Simulation summary

Formula  Space group  System  Method  Remark  Result
diamond cubic Si  Fd-3m  interstitial Al, charge +1  r2SCAN  such values missed their lab check; one k-point can split like atoms by about 0.3 eV; the frozen core may make Si's shifts 10 to 20% too large  Si 2p ΔBE (initial state, defective minus perfect crystal, 4-atom average at 2.5 Å from the defect center) 0.75 eV; Si 2p ΔBE (initial state, defective minus perfect crystal, 6-atom average at 2.8 Å from the defect center) 0.64 eV; Si 2p ΔBE (initial state, defective minus perfect crystal, 5-atom average at 4.5 Å from the defect center) 0.31 eV
α-quartz silica  -  (Hf_Si + H_i) complex, charge +1  r2SCAN  such values missed their lab check; the frozen core may make Si's shifts 10 to 20% too large  initial-state Si 2p core-level shift ΔE_B with respect to the perfect crystal for the atom at 2.6 Å from the defect centre 1.49 eV; initial-state Si 2p core-level shift ΔE_B with respect to the perfect crystal for the atom at 3.6 Å from the defect centre 0.58 eV; silicon 2p initial-state core-level shift (CLS) in binding energy with respect to the pristine crystal, for the one atom with the lower value among 2 inequivalent types 3.9 Å from the center of the defect 0.86 eV; initial-state chemical shift of the silicon 2p binding energy, referenced to the perfect lattice, for the atom with the higher value of 2 distinct kinds lying 3.9 Å from the centre of the defect 0.93 eV; initial-state Si 2p core-level shift ΔE_B with respect to the perfect crystal for the atom at 4.1 Å from the defect centre 0.56 eV; initial-state Si 2p core-level shift ΔE_B with respect to the perfect crystal for the atom at 4.3 Å from the defect centre 0.94 eV